According to r²SCAN+U, NiNb₂O₆ (nickel niobium oxide) [Pbcn] has a mass density of 5.63 g cm⁻³ and an energy relative to competing phases of 37 meV per atom.
At the r²SCAN+rVV10 level, As₄Nb₂O₂₀WZr [Pm] shows a mass density of 4.08 g cm⁻³, an energy relative to competing phases of 40 meV per atom and a cohesive energy per atom of 5.58 eV/atom.